DFT results

* Ti3NbC2Si2 (space group Pmm2, #25): PBEsol lowest optical phonon frequency at Γ (imaginary shown as negative) 55.16 cm-1
* MnFeTe2 (manganese iron telluride) (space group P-4m2, #115): rVV10 (remark: doubtful: the cells may be in different spin or electronic states, so their differences needn't come from the stated change) lowest optical phonon frequency at Γ (imaginary shown as negative) 81.95 cm-1
* NiGe (nickel germanide) (space group P2_13, #198): PET-MAD-S 1.6 (machine-learned potential) lowest optical phonon frequency at Γ (imaginary shown as negative) 87.80 cm-1
* intermetallic AuIn2 (space group Fm-3m, #225), under uniaxial strain of -0.75% in the [110] direction: SOGGA11 lowest optical phonon frequency at Γ (imaginary shown as negative) 120.0 cm-1
* CuBa2O2F (space group R-3m, #166), +1% (0001) biaxial strain: PBEsol lowest optical phonon frequency at Γ (imaginary shown as negative) 46.68 cm-1, one-third of the trace of the high-frequency dielectric tensor 3.742, mean long-wavelength refractive index 1.935, birefringence Δn (n_e − n_o) -0.131
* Al2Ga5P3Sb4 (space group R3m, #160), at 6 GPa: PET-OMAD-S+D3(BJ) (machine-learned potential) lowest optical phonon frequency at Γ (imaginary shown as negative) 18.20 cm-1
* CsBaAs (cesium barium arsenide) (space group P4/nmm, #129): PET-OMAD-S (machine-learned potential) lowest optical phonon frequency at Γ (imaginary shown as negative) 17.25 cm-1
* KYS2 (space group R-3m), -1% biaxial strain in the (11-20) plane: HSE06 lowest optical phonon frequency at Γ (imaginary shown as negative) 106.3 cm-1
* Rb4Li2BiSb (rubidium lithium bismuth antimonide) (space group Amm2, #38), +3% [001] uniaxial strain, lateral dimensions fixed: PBEsol lowest optical phonon frequency at Γ (imaginary shown as negative) 41.45 cm-1
* CsSrH2F (space group P4/mmm), at 1 GPa: PBEsol lowest optical phonon frequency at Γ (imaginary shown as negative) 40.88 cm-1, one-third of the trace of the high-frequency dielectric tensor 3.096, mean long-wavelength refractive index 1.760, birefringence Δn (n_e − n_o) -0.011
* RuTiCN (space group P-3m1, #164): PET-MAD-S 1.6 (machine-learned potential) lowest optical phonon frequency at Γ (imaginary shown as negative) -165.0 cm-1
* Sc2Co3Ga (space group R-3m), at 2.5 GPa: PBEsol lowest optical phonon frequency at Γ (imaginary shown as negative) 103.2 cm-1